ZnSe (F-43m) with Al on 1.56% of the Zn sites (3.4×10²⁰ cm⁻³), periodic array of neutral dopants, at the undoped r2SCAN lattice, no spin-orbit coupling by r2SCAN (remark: not checked against measurements) => Fermi-surface band velocity as a fraction of the undoped band's, corrected for folding by the dopant superlattice 1, unfolded spectral weight at the Fermi level 98 %, Al band character at E_F 1.3 %, contribution of the replaced host atom to the band at the Fermi surface before doping 0.7 %
rutile GeO2 (P42/mnm) with Sb on 6.25% of the Ge sites (2.2×10²¹ cm⁻³), periodic array of neutral dopants, at the undoped r2SCAN lattice, no spin-orbit coupling by LAK on r2SCAN geometries (remark: not checked against measurements) => Fermi-surface band velocity as a fraction of the undoped band's, corrected for folding by the dopant superlattice 0.99, unfolded spectral weight at the Fermi level 89 %, Sb band character at E_F 14 %, contribution of the replaced host atom to the band at the Fermi surface before doping 3.4 %
In2O3:P (Ia-3, [P] = 9.5×10²⁰ cm⁻³, 3.12% of In sites), periodic array of neutral dopants, site beside 6 O, at the undoped r2SCAN lattice, site symmetry 2, no spin-orbit coupling by LAK on r2SCAN geometries (remark: not checked against measurements) => Fermi-surface band velocity as a fraction of the undoped band's, corrected for folding by the dopant superlattice 0.98, unfolded spectral weight at the Fermi level 88 %, P band character at E_F 0.5 %, contribution of the replaced host atom to the band at the Fermi surface before doping 1.7 %
ZnTe (F-43m) with Na on 3.12% of the Zn sites (5.6×10²⁰ cm⁻³), periodic array of neutral dopants, at the undoped r2SCAN+rVV10 lattice, no spin-orbit coupling by TASK on r2SCAN geometries (remark: not checked against measurements) => Fermi-surface band velocity as a fraction of the undoped band's, corrected for folding by the dopant superlattice 0.91, unfolded spectral weight at the Fermi level 88 %, Na band character at E_F 0.1 %, contribution of the replaced host atom to the band at the Fermi surface before doping 0.5 %
Ta-doped MgZnO2 (Pmc2₁), 6.25% Ta_Zn, 1.3×10²¹ cm⁻³, ordered alloy, periodic array of neutral dopants, at the undoped r2SCAN lattice, site symmetry m, no spin-orbit coupling by r2SCAN (remark: not checked against measurements; another form is close in energy, and other methods may prefer it; its carriers are neither clearly free nor bound) => zone-folding-corrected conduction-band group velocity relative to the undoped band's, at the Fermi level that one electron per dopant would give 0.80, unfolded conduction-band spectral weight at the Fermi level expected for one electron per dopant 63 %, contribution of tantalum orbitals to the conduction band at the hypothetical Fermi surface for one electron per dopant 15 %, CB weight on replaced host atom (undoped, at E_F for n = N_dopant) 1.9 %
Si-doped BP (F-43m, 3.12% of P sites substituted, 1.3×10²¹ cm⁻³), periodic array of neutral dopants, at the undoped r2SCAN lattice, no spin-orbit coupling by LAK on r2SCAN geometries (remark: not checked against measurements) => Fermi-surface band velocity as a fraction of the undoped band's, corrected for folding by the dopant superlattice 0.96, unfolded spectral weight at the Fermi level 89 %, Si band character at E_F 4.8 %, contribution of the replaced host atom to the band at the Fermi surface before doping 1.8 %
Se-site-doped 2H-MoSe2 (P63/mmc) with an atomic ratio C/(Se + C) of 2.08% (6.7×10²⁰ cm⁻³), bulk layered crystal, periodic array of neutral dopants, at the undoped r2SCAN+rVV10 lattice, no spin-orbit coupling by LAK on r2SCAN+rVV10 geometries (remark: not checked against measurements) => band velocity relative to the undoped band's, corrected for the dopant array's band folding, valence band, at the level one hole per dopant would reach 0.73, fraction of spectral weight preserved in the unfolded valence band at the energy that one hole per impurity atom would reach 86 %, C character of the VB at the one-hole-per-dopant Fermi level 0.9 %, valence-band character on the replaced host atom in the undoped crystal at the one-hole-per-dopant Fermi level 0.5 %
β-Ga2O3 (C2/m) with substitutional Re_Ga at a concentration of 1.6×10²¹ cm⁻³ (4.17% of Ga sites), periodic array of neutral dopants, site beside 6 O, at the undoped r2SCAN lattice, site symmetry m, no spin-orbit coupling by r2SCAN (remark: not checked against measurements; dopant states pin the Fermi level, so the carrier count is an estimate) => band velocity relative to the undoped band's (corrected for the array's band folding, conduction band, at the level that 0.5 electrons per dopant would reach) 0.96, spectral weight kept by the unfolded band (conduction band, at the level that 0.5 electrons per dopant would reach) 94 %, share of the band on Re (conduction band, at the level that 0.5 electrons per dopant would reach) 3.5 %, share of the band on the replaced atom before doping (conduction band, at the level that 0.5 electrons per dopant would reach) 2.2 %
InGaZnO4 in the R3m structure with 11.1% Se occupancy of the Ga positions (dopant density 1.4×10²¹ cm⁻³), crystal with Ga and Zn in separate layers, periodic array of neutral dopants, at the undoped r2SCAN lattice, site symmetry m, no spin-orbit coupling by r2SCAN (remark: not checked against measurements; another form is close in energy, and other methods may prefer it) => zone-folding-corrected conduction-band group velocity relative to the undoped band's, at the Fermi level that one electron per dopant would give 0.95, unfolded conduction-band spectral weight at the Fermi level expected for one electron per dopant 85 %, contribution of selenium orbitals to the conduction band at the hypothetical Fermi surface for one electron per dopant 2.3 %, CB weight on replaced host atom (undoped, at E_F for n = N_dopant) 1.8 %
cubic SrTiO3 (Pm-3m) with F on 2.08% of the O sites (1.0×10²¹ cm⁻³), periodic array of neutral dopants, at the undoped r2SCAN lattice, no spin-orbit coupling by HSE06 on r2SCAN geometries (remark: not checked against measurements; forms that distort the whole host were lower) => Fermi-surface band velocity as a fraction of the undoped band's, corrected for folding by the dopant superlattice 0.99, unfolded spectral weight at the Fermi level 98 %, F band character at E_F 0.0 %, contribution of the replaced host atom to the band at the Fermi surface before doping 0.0 %
InGaZnO4 (R3m) with Sc on 11.1% of the In sites (1.4×10²¹ cm⁻³), crystal with Ga and Zn in separate layers, periodic array of neutral dopants, at the undoped r2SCAN lattice, no spin-orbit coupling by r2SCAN (remark: not checked against measurements) => zone-folding-corrected conduction-band group velocity relative to the undoped band's, at the Fermi level that one electron per dopant would give 0.98, unfolded conduction-band spectral weight at the Fermi level expected for one electron per dopant 97 %, contribution of scandium orbitals to the conduction band at the hypothetical Fermi surface for one electron per dopant 0.8 %, CB weight on replaced host atom (undoped, at E_F for n = N_dopant) 3.0 %
rutile GeO2 (P42/mnm) with Hf on 6.25% of the Ge sites (2.2×10²¹ cm⁻³), periodic array of neutral dopants, at the undoped r2SCAN lattice, no spin-orbit coupling by r2SCAN (remark: not checked against measurements) => zone-folding-corrected conduction-band group velocity relative to the undoped band's, at the Fermi level that one electron per dopant would give 0.98, unfolded conduction-band spectral weight at the Fermi level expected for one electron per dopant 90 %, contribution of hafnium orbitals to the conduction band at the hypothetical Fermi surface for one electron per dopant 1.4 %, CB weight on replaced host atom (undoped, at E_F for n = N_dopant) 3.3 %
heavily doped BAs (F-43m) with 1.56% substitution of B by Si ([Si] = 5.7×10²⁰ cm⁻³), periodic array of neutral dopants, at the undoped r2SCAN lattice, no spin-orbit coupling by r2SCAN (remark: not checked against measurements) => Fermi-surface band velocity as a fraction of the undoped band's, corrected for folding by the dopant superlattice 0.99, unfolded spectral weight at the Fermi level 95 %, Si band character at E_F 3.0 %, contribution of the replaced host atom to the band at the Fermi surface before doping 0.7 %
α-Ga2O3 (R-3c) with Si on 3.12% of the Ga sites (1.3×10²¹ cm⁻³), periodic array of neutral dopants, at the undoped r2SCAN lattice, no spin-orbit coupling by TASK on r2SCAN geometries (remark: not checked against measurements) => Fermi-surface band velocity as a fraction of the undoped band's, corrected for folding by the dopant superlattice 0.99, unfolded spectral weight at the Fermi level 99 %, Si band character at E_F 0.7 %, contribution of the replaced host atom to the band at the Fermi surface before doping 1.7 %
β-Ga2O3 (C2/m) with substitutional Pb_Ga at a concentration of 1.6×10²¹ cm⁻³ (4.17% of Ga sites), periodic array of neutral dopants, site beside 6 O, at the undoped r2SCAN lattice, site symmetry m, no spin-orbit coupling by r2SCAN (remark: not checked against measurements; another form is close in energy, and other methods may prefer it; its carriers are neither clearly free nor bound) => zone-folding-corrected conduction-band group velocity relative to the undoped band's, at the Fermi level that one electron per dopant would give 0.95, unfolded conduction-band spectral weight at the Fermi level expected for one electron per dopant 77 %, contribution of lead orbitals to the conduction band at the hypothetical Fermi surface for one electron per dopant 4.0 %, CB weight on replaced host atom (undoped, at E_F for n = N_dopant) 2.0 %
SnO2 (tetragonal, P42/mnm) with 2.08% Pb occupancy of the Sn site (5.7×10²⁰ cm⁻³), periodic array of neutral dopants, at the undoped r2SCAN lattice, no spin-orbit coupling by TASK on r2SCAN geometries (remark: not checked against measurements) => zone-folding-corrected conduction-band group velocity relative to the undoped band's, at the Fermi level that one electron per dopant would give 0.89, unfolded conduction-band spectral weight at the Fermi level expected for one electron per dopant 73 %, contribution of lead orbitals to the conduction band at the hypothetical Fermi surface for one electron per dopant 17 %, CB weight on replaced host atom (undoped, at E_F for n = N_dopant) 1.2 %
Sn-doped MgZnO2 (Pmc2₁), 12.5% Sn_Mg, 2.6×10²¹ cm⁻³, ordered alloy, periodic array of neutral dopants, at the undoped r2SCAN lattice, no spin-orbit coupling by LAK on r2SCAN geometries (remark: not checked against measurements; the host is distorted throughout the cell) => zone-folding-corrected conduction-band group velocity relative to the undoped band's, at the Fermi level that one electron per dopant would give 0.73, unfolded conduction-band spectral weight at the Fermi level expected for one electron per dopant 65 %, contribution of tin orbitals to the conduction band at the hypothetical Fermi surface for one electron per dopant 12 %, CB weight on replaced host atom (undoped, at E_F for n = N_dopant) 1.1 %
heavily doped CdTe (F-43m) with 3.12% substitution of Te by Br ([Br] = 4.5×10²⁰ cm⁻³), periodic array of neutral dopants, at the undoped r2SCAN+rVV10 lattice, no spin-orbit coupling by LAK on r2SCAN geometries (remark: not checked against measurements) => Fermi-surface band velocity as a fraction of the undoped band's, corrected for folding by the dopant superlattice 0.96, unfolded spectral weight at the Fermi level 81 %, Br band character at E_F 3.0 %, contribution of the replaced host atom to the band at the Fermi surface before doping 1.7 %
InP (F-43m) with As on 6.25% of the P sites (1.2×10²¹ cm⁻³), periodic array of neutral dopants, at the undoped r2SCAN+rVV10 lattice, no spin-orbit coupling by HSE06 on r2SCAN geometries (remark: not checked against measurements) => zone-folding-corrected conduction-band group velocity relative to the undoped band's, at the Fermi level that one electron per dopant would give 1.01, unfolded conduction-band spectral weight at the Fermi level expected for one electron per dopant 100 %, contribution of arsenic orbitals to the conduction band at the hypothetical Fermi surface for one electron per dopant 2.3 %, CB weight on replaced host atom (undoped, at E_F for n = N_dopant) 2.7 %
heavily cadmium-doped InAlP2 (P-4m2) with 12.5% indium-site substitution (1.4×10²¹ cm⁻³), ordered alloy, periodic array of neutral dopants, at the undoped r2SCAN lattice, no spin-orbit coupling by LAK on r2SCAN geometries (remark: not checked against measurements) => Fermi-surface band velocity as a fraction of the undoped band's, corrected for folding by the dopant superlattice 0.94, unfolded spectral weight at the Fermi level 73 %, Cd band character at E_F 7.8 %, contribution of the replaced host atom to the band at the Fermi surface before doping 2.2 %
InAs (F-43m) with Al on 1.56% of the In sites (2.8×10²⁰ cm⁻³), periodic array of neutral dopants, at the undoped r2SCAN+rVV10 lattice, no spin-orbit coupling by TASK on r2SCAN geometries (remark: not checked against measurements) => zone-folding-corrected conduction-band group velocity relative to the undoped band's, at the Fermi level that one electron per dopant would give 0.99, unfolded conduction-band spectral weight at the Fermi level expected for one electron per dopant 99 %, contribution of aluminum orbitals to the conduction band at the hypothetical Fermi surface for one electron per dopant 0.5 %, CB weight on replaced host atom (undoped, at E_F for n = N_dopant) 0.9 %
Si-doped AlN (P63mc, 1.39% of Al sites substituted, 6.7×10²⁰ cm⁻³), periodic array of neutral dopants, at the undoped r2SCAN lattice, site symmetry m, no spin-orbit coupling by TASK on r2SCAN geometries (remark: not checked against measurements; another form is close in energy, and other methods may prefer it) => zone-folding-corrected conduction-band group velocity relative to the undoped band's, at the Fermi level that one electron per dopant would give 0.94, unfolded conduction-band spectral weight at the Fermi level expected for one electron per dopant 90 %, contribution of silicon orbitals to the conduction band at the hypothetical Fermi surface for one electron per dopant 2.6 %, CB weight on replaced host atom (undoped, at E_F for n = N_dopant) 0.6 %
2H-MoS2 (P63/mmc) with W on 4.17% of the Mo sites (7.7×10²⁰ cm⁻³), bulk layered crystal, periodic array of neutral dopants, at the undoped r2SCAN+rVV10 lattice, no spin-orbit coupling by HSE06 on r2SCAN+rVV10 geometries (remark: not checked against measurements) => zone-folding-corrected conduction-band group velocity relative to the undoped band's, at the Fermi level that one electron per dopant would give 1.01, unfolded conduction-band spectral weight at the Fermi level expected for one electron per dopant 98 %, contribution of tungsten orbitals to the conduction band at the hypothetical Fermi surface for one electron per dopant 3.0 %, CB weight on replaced host atom (undoped, at E_F for n = N_dopant) 2.9 %
heavily doped CdTe (F-43m) with 3.12% substitution of Te by P ([P] = 4.5×10²⁰ cm⁻³), periodic array of neutral dopants, at the undoped r2SCAN+rVV10 lattice, no spin-orbit coupling by HSE06 on r2SCAN geometries (remark: not checked against measurements) => Fermi-surface band velocity as a fraction of the undoped band's, corrected for folding by the dopant superlattice 0.99, unfolded spectral weight at the Fermi level 95 %, P band character at E_F 4.5 %, contribution of the replaced host atom to the band at the Fermi surface before doping 2.7 %